Computed values

When a neutral N vacancy (next to 1 Ga and 3 In) in InGaAlN₃ [No. 186] (48-atom host supercell, chemical potentials taken from the elemental phases) is calculated with r²SCAN+D3(BJ), the ΔE_f is 1.81 eV. We ran PBEsol on neutral Ti on the Al site in Ti₅AlSb₂ [No. 15] (32-atom host supercell, chemical potentials taken from the elemental phases) and found that its ΔE_f is 1.83 eV. We ran HSE06 on neutral Mo on the Rh site (next to 2 Mo and 10 Rh) in MoRh₇ [No. 225] (32-atom supercell, Rh-rich conditions) (remark: doubtful: it includes the strain energy of another functional's geometry) and found that its ΔE_f is 0.50 eV. When a neutral Sb vacancy (4-fold site) in RbMg4Sb3 [R-3m] (32-atom cell, from the pure elements) is calculated with PET-OMat-S (machine-learned potential), the ΔE_f is 2.18 eV. When a neutral C vacancy (site 2 of 3) in Si₃C₂Ge [No. 21] (24-atom host supercell, chemical potentials taken from the elemental phases) is calculated with PET-MAD-S 1.6 (machine-learned potential), the ΔE_f is 0.86 eV. We ran PET-OMAD-S (machine-learned potential) on a neutral La interstitial in La₅CSe₄ [No. 79] (40-atom host supercell, chemical potentials taken from the elemental phases) and found that its ΔE_f is 1.93 eV. We ran r²SCAN on the neutral H interstitial in Pt₃Ag₅ [No. 166] (32-atom supercell, Pt-rich conditions) (remark: doubtful) and found that its ΔE_f is -0.04 eV. We ran PBEsol on a neutral Mg vacancy in RbKMg2Bi2 [P4mm] (24-atom cell, from the pure elements) (remark: doubtful) and found that its ΔE_f is 2.09 eV. We ran PBEsol on a neutral Zn vacancy (site 2 of 3) in MgCdZn₃O₅ [No. 8] (30-atom host supercell, chemical potentials taken from the elemental phases) and found that its ΔE_f is 5.86 eV. We ran LDA on neutral Ni on the Co site (next to 5 Co, 3 Ge, 3 Ni and 2 Si) in Co₃NiSiGe [No. 31] (24-atom host supercell, chemical potentials taken from the elemental phases) (remark: doubtful: it includes the strain energy of another functional's geometry) and found that its ΔE_f is -0.17 eV. When neutral Al on the Pt site (4-fold site) in Sr₂Pt₃PdAl₄ [No. 115] (30-atom host supercell, chemical potentials taken from the elemental phases) is calculated with HSE06 (remark: doubtful: it includes the strain energy of another functional's geometry), the ΔE_f is 2.18 eV. When a neutral Ga vacancy (next to 1 Ga and 3 Se) in Ga₂TeSe [No. 187] (32-atom host supercell, chemical potentials taken from the elemental phases) is calculated with PBEsol+D3(BJ), the ΔE_f is 2.47 eV. When a neutral Sc vacancy in ScNbSi [No. 129] (24-atom host supercell, chemical potentials taken from the elemental phases) is calculated with PBEsol, the ΔE_f is 3.71 eV. We ran r²SCAN+rVV10 on a neutral Se-on-Te antisite in TiPtSe3Te [P3m1] (24-atom cell, from the pure elements) (remark: doubtful: it includes the strain energy of another functional's geometry) and found that its ΔE_f is -0.26 eV. We ran LDA on a neutral Hf vacancy (next to 2 S and 4 Se) in HfZrS₂Se₂ [No. 10] (24-atom host supercell, chemical potentials taken from the elemental phases) (remark: doubtful: it includes the strain energy of another functional's geometry) and found that its ΔE_f is 7.24 eV. When a neutral C vacancy (site 1 of 4) in Ti₅V₃C₄ [No. 8] (36-atom host supercell, chemical potentials taken from the elemental phases) is calculated with MACE-MPA-0 (machine-learned potential), the ΔE_f is 2.40 eV.